Calculated properties

At the r2SCAN+rVV10 level, the etch step (*Si)(*SiH)2Si• + CH3Cl(g) → (*Si)(*SiH)2SiCl + CH3(g) (the dangling bond taking Cl from CH3Cl) on H-covered Si(110) with one adatom bound to each topmost Si (periodic slab with a lateral area of 1.25 nm²) (remark: not checked against measurements) shows a ΔE_ads prior to reaction (< 0 when bound) of -0.19 eV, an E(separated products) − E(separated reactants) of -0.59 eV, a ΔE (separated reactants → adsorbed products) of -0.68 eV and an E_des of the gaseous product of 0.10 eV.
According to ωB97M-V//r2SCAN+rVV10, the etch step (*Ge)2GeF2 + Cl2(g) → (*Ge)GeClF2 + *GeCl (Cl2 breaking the Ge-Ge back bond; once the site has reacted with 1 F2) on Ge(111) with every top Ge atom bearing a single F (lateral cell area of 1.25 nm²) (remark: not checked against measurements; an adsorbed atom starts beneath the surface) has a ΔE_ads before reaction (negative if bound) of -0.23 eV and a product energy relative to the isolated reactants, at the most favourable site found of -1.69 eV.
According to HSE06-D3(BJ)//r2SCAN+rVV10 with a ωB97M-V cluster correction, the reaction O-H* + Si(OMe)4 → O-Si(OMe)3* + MeOH (first ligand exchange) on α-cristobalite SiO2(101) with a single-silanol density of 4.9 nm⁻² (periodic cell with a 1.63 nm² cross section) (remark: not checked against measurements) has a ΔE_ads of the pre-reaction complex (negative when bound) of -1.14 eV, an E(separated products) − E(separated reactants) of -0.77 eV, an energy of the adsorbed products relative to the separated reactants, prior to desorption of -1.02 eV and an energy required to desorb the gaseous product of 0.25 eV.
According to rev-vdW-DF2//r2SCAN+rVV10, the reaction Si-N-H* + WF6 → Si-N-WF5* + HF (next cycle's ligand exchange; following N-H* + SiCl4 → N-SiCl3* + HCl and then N-SiCl3* + NH3 → N-SiCl2(NH2)* + HCl and then N-SiCl2(NH2)* + NH3 → N-SiCl(NH2)2* + HCl and then N-SiCl(NH2)2* + NH3 → N-Si(NH2)3* + HCl; the grafted Si is bonded to one NH of the surface) on NH2/NH-terminated β-Si3N4(0001) (6.0 and 6.0 nm⁻², respectively) (periodic cell with a 1.50 nm² cross section) (remark: not checked against measurements) has a ΔE_ads of the pre-reaction complex (negative when bound) of -0.89 eV, an E(separated products) − E(separated reactants) of 0.11 eV, an energy of the adsorbed products relative to the separated reactants, prior to desorption of -0.38 eV and an energy required to desorb the gaseous product of 0.49 eV.
At the RPBE//r2SCAN+rVV10 level, the reaction O-H* + YCp3 → O-Y(C5H5)2* + CpH (first ligand exchange) on hydroxylated α-Al2O3(0001), with 15.3 bridging OH per nm² (1.37 nm² cell) (remark: not checked against measurements; a ligand has slipped in that state) shows a ΔE_ads of the pre-reaction complex (negative when bound) of 1.43 eV.